Calculated properties

transition-state theory on optB88-vdW//r²SCAN+rVV10 run on bare Mo(110), MoO2Cl2 adsorbed on a full inhibitor layer of butanoic acid (bound by nPrCOOH → C4H7O* + O* + ½ H2; 3.9 per nm²), less one molecule per cell,, 1.54 nm² cell (remark: not checked against measurements; with estimated vibrations) finished: Arrhenius E_des for intact molecular desorption at 400 °C = 2.42 eV, log10 of the first-order rate constant for molecular desorption in s⁻¹ at 250 °C = -5.2, log10 of the first-order rate constant for molecular desorption in s⁻¹ at 400 °C = 0.1, log10 of the first-order rate constant for molecular desorption in s⁻¹ at 550 °C = 3.3
harmonic transition-state theory on RPBE//rev-vdW-DF2 run on dissociation of C2H6* into C2H5* and H* on Si-terminated hexagonal MoSi2(10-11) finished: common logarithm of the rate constant of the back reaction in s⁻¹ per site, at 300 °C and unit coverages = -2.7, log10 of the reaction probability per gas-surface collision at 300 °C = -18.6
scalar-relativistic CCSD(T) run on single gas-phase pair of neutral Mg and Si atoms, lowest state found, referenced to the free atoms (remark: not checked against measurements) finished: energy relative to the separated atoms at R = 0.35 Å = 1110.7 eV, energy relative to the separated atoms at R = 0.4 Å = 811.4 eV, energy relative to the separated atoms at R = 0.45 Å = 619.7 eV, energy relative to the separated atoms at R = 0.5 Å = 491.5 eV, energy relative to the separated atoms at R = 0.6 Å = 288.6 eV, energy relative to the separated atoms at R = 0.7 Å = 169.0 eV
HSE06 run on bixbyite yttria, Y vacancy, charge +1, spin 1, on the Y site with 6 O at a mean 2.28 Å, about C1 symmetry, nucleus: O with 3 Y at 2.15 to 2.23 Å, 3.14 Å from the atom with the most spin (remark: the state is in doubt; the sign means little, as η is near 1) finished: nuclear quadrupole coupling constant of ¹⁷O = 1.02 MHz, EFG asymmetry parameter η = 0.93
HSE06-D3(BJ)//r²SCAN+rVV10 run on a-Al2O3 with 7.2 F/nm², reaction AlI3* → Al vacancy + AlI3(g) at a top Al atom (originally bonded to 2 O and 2 F), A = 1.11 nm² per surface cell (remark: not checked against measurements; a state may be metastable; one patch of a glass that a learned potential made; the surface is metastable, as it has a lower form) finished: etch product desorption energy = 2.33 eV
PBEsol ΔSCF on HSE06 geometries run on Al2O3 on Al0.25Ga0.75N(0001), Al atom (bonded to 5 O at 1.81 to 1.97 Å; 2.1 Å from the defect's centre; 1.8 Å into the amorphous Al2O3 from the interface at the Ga face (0001) of Al0.25Ga0.75N) at an O vacancy (charge 0; 0.8 Å into the amorphous Al2O3 from the interface at the Ga face (0001) of Al0.25Ga0.75N) in a stack (remark: atoms' shifts narrowly missed their lab check; one small model of the interface; the glass has partly ordered; the frozen core made Al's shifts 12% off in test molecules) finished: Al 2p core-level shift (CLS) referenced to the same atom in the defect-free cell = 0.26 eV, initial-state Al 2p binding energy shift relative to the same atom in the defect-free structure = 0.45 eV, final-state (screening) contribution to the Al 2p binding energy shift relative to the same atom in the defect-free structure = -0.19 eV
RPBE run on Mo_5 cluster on the clean TiN(100) surface, most stable configuration found, no reaction with the surface (remark: the same calculation in r2SCAN+rVV10 missed its lab check) finished: Eb = [n E_adatom/slab − E_cluster/slab − (n − 1) E_slab]/n = 2.07 eV, binding energy of one atom to the rest of the adsorbed cluster, relative to an isolated adatom (positive if bound) = 2.33 eV, formation energy per atom with respect to bulk metal = 1.89 eV, average binding energy per atom of the supported cluster, free-atom reference (positive = bound) = 3.76 eV, ΔE of fission into supported clusters of size 3 and 2 = 3.19 eV
PBE0-D3(BJ) on r²SCAN+rVV10 geometries run on hydrogenated amorphous silicon carbonitride (SiCN:H) with 21% H (modelled as Si46N32C26H28), reaction Si-N + NH3 → Si-NH2 + H-N of one molecule with one Si-N bond, at one 1.81 Å bond picked as typical, with the attacked Si bonded to 3 N and 1 C, and the leaving N to 3 Si at angles of 113° and 121° to the bond (remark: the glass is a bond-switching model; this glass's gap and easiest reactions may be those of defects) finished: calculated band gap Eg at Γ of the pristine host (no molecule present) = 4.64 eV, calculated Γ-point band gap of the supercell in the pre-reaction complex = 4.69 eV, calculated Γ–Γ gap of the periodic cell in the product configuration = 4.54 eV